First-principles data

MoB3 (molybdenum triboride) (#166) by BLYP → enthalpy of formation -0.29 eV per atom